First-principles data

According to GGA-PBEsol, the (100) surface of GeZrO4 (Cmmm) (9.8 Å film) has an electron affinity (EA) of 6.92 eV.

At the PBE+D3(BJ) level, a two-dimensional structure of InS (R3m, #160) (layer count 2) shows an electron affinity (EA) of 4.74 eV.